Computed values

r2SCAN+rVV10 gives monoclinic SrZnB₂O₅ in C2, monoclinic a theoretical density of 4.06 g/cm3, a formation energy with respect to competing phases of 35 meV/atom and a cohesive energy E_c of 6.04 eV per atom. r²SCAN gives Ho3HfRh4 in P4/mmm a theoretical density of 11.95 g/cm3, a formation energy with respect to competing phases of 7 meV/atom and an electronic DOS g(E_F) of 0.52 per eV per atom. r²SCAN predicts that cubic Ti₆Ir₇Ga₁₆ in Fm3̄m, cubic has a theoretical density of 10.24 g/cm3, a formation energy with respect to competing phases of 74 meV/atom, a cohesive energy E_c of 4.81 eV per atom and an electronic DOS g(E_F) of 0.41 per eV per atom. r²SCAN predicts that CaGdAlO4 in I4mm has a theoretical density of 6.02 g/cm3, a formation energy with respect to competing phases of 5 meV/atom and a cohesive energy E_c of 6.48 eV per atom. r2SCAN+rVV10 gives NiBi3 in Im-3 a theoretical density of 10.52 g/cm3, a formation energy with respect to competing phases of 15 meV/atom, a cohesive energy E_c of 3.12 eV per atom and an electronic DOS g(E_F) of 0.61 per eV per atom. Measurements on NiBi3 (Pnma) find a density of 10.9 g/cm³ (single crystal, X-ray density, X-ray diffraction). optB86b-vdW predicts that rhombohedral SrPb₃S₄ in R3̄m, rhombohedral has a theoretical density of 6.52 g/cm3 and a formation energy with respect to competing phases of 13 meV/atom. r²SCAN gives monoclinic PbMnO₃ in C2/c, monoclinic a theoretical density of 8.79 g/cm3, a formation energy with respect to competing phases of 85 meV/atom and a cohesive energy E_c of 4.60 eV per atom. r²SCAN gives double perovskite Ca₂MgWO₆ a theoretical density of 5.53 g/cm3, a formation energy with respect to competing phases of -28 meV/atom and a cohesive energy E_c of 6.10 eV per atom. r²SCAN predicts that Zr₂TlC MAX phase has a theoretical density of 8.93 g/cm3, a cohesive energy E_c of 6.02 eV per atom and an electronic DOS g(E_F) of 0.278 per eV per atom. In experiments on it, the density is 9.17 g/cm³ (M2AX (211 MAX phase), theoretical density from lattice parameters). r2SCAN+rVV10 predicts that hexagonal KZnAs in P6₃/mmc, hexagonal has a theoretical density of 3.87 g/cm3, a formation energy with respect to competing phases of -100 meV/atom and a cohesive energy E_c of 2.48 eV per atom. r2SCAN+U gives tetragonal Cu₂CdO₄ in I4₁/a, tetragonal a theoretical density of 6.75 g/cm3 and a formation energy with respect to competing phases of -3 meV/atom. r²SCAN gives monoclinic Bi₇SnRu₁₆O₄₈ in Cm, monoclinic a theoretical density of 7.33 g/cm3, a formation energy with respect to competing phases of 47 meV/atom and a cohesive energy E_c of 4.73 eV per atom. r2SCAN+rVV10 gives monoclinic BaGe₇N₁₀ in Pc, monoclinic a theoretical density of 5.26 g/cm3, a formation energy with respect to competing phases of 31 meV/atom and a cohesive energy E_c of 4.72 eV per atom. r²SCAN gives tetragonal Sr₂GeO₄ in I4/mmm, tetragonal a theoretical density of 5.70 g/cm3, a formation energy with respect to competing phases of 75 meV/atom and a cohesive energy E_c of 5.36 eV per atom. r²SCAN gives monoclinic Y₄CoCu₃ in Pm, monoclinic a theoretical density of 5.93 g/cm3, a formation energy with respect to competing phases of 25 meV/atom, a cohesive energy E_c of 4.30 eV per atom and an electronic DOS g(E_F) of 0.69 per eV per atom. r²SCAN gives orthorhombic Zr₂CuGe₄ in Cmcm, orthorhombic a theoretical density of 7.39 g/cm3, a formation energy with respect to competing phases of -5 meV/atom, a cohesive energy E_c of 4.96 eV per atom and an electronic DOS g(E_F) of 0.27 per eV per atom. r2SCAN+U predicts that Cd2Mn3O8 in C2/m has a theoretical density of 5.86 g/cm3 and a formation energy with respect to competing phases of -42 meV/atom. r2SCAN+rVV10 predicts that Zr2GeTe in P63/mmc (no spin) has a theoretical density of 7.08 g/cm3, a cohesive energy E_c of 5.56 eV per atom and an electronic DOS g(E_F) of 0.201 per eV per atom. r²SCAN gives sulvanite Cu₃NbTe₄ a theoretical density of 6.23 g/cm3, a formation energy with respect to competing phases of -102 meV/atom and a cohesive energy E_c of 3.76 eV per atom. r²SCAN predicts that cubic Th₃₁Hf in Pm3̄m, cubic has a theoretical density of 12.00 g/cm3, a formation energy with respect to competing phases of 20 meV/atom, a cohesive energy E_c of 5.92 eV per atom and an electronic DOS g(E_F) of 1.18 per eV per atom. r2SCAN+rVV10 gives rhombohedral Na₄BaBi₂ in R3̄m, rhombohedral a theoretical density of 4.71 g/cm3, a formation energy with respect to competing phases of 13 meV/atom and a cohesive energy E_c of 2.38 eV per atom. r²SCAN predicts that orthorhombic Sr₇Ge₃O₂ in Cmmm, orthorhombic has a theoretical density of 4.52 g/cm3, a formation energy with respect to competing phases of 129 meV/atom, a cohesive energy E_c of 3.81 eV per atom and an electronic DOS g(E_F) of 0.15 per eV per atom. r2SCAN+rVV10 gives tetragonal USbAs in P4/nmm, tetragonal a theoretical density of 9.84 g/cm3, a formation energy with respect to competing phases of 2 meV/atom, a cohesive energy E_c of 4.71 eV per atom and an electronic DOS g(E_F) of 0.31 per eV per atom. In experiments on USbAs (P4/nmm), the density is 9.9 g/cm³ (Cu2Sb type, X-ray density, X-ray diffraction). r²SCAN predicts that Ag6TcF12 in R-3 has a theoretical density of 5.66 g/cm3, a formation energy with respect to competing phases of -5 meV/atom, a cohesive energy E_c of 3.36 eV per atom and an electronic DOS g(E_F) of 0.40 per eV per atom.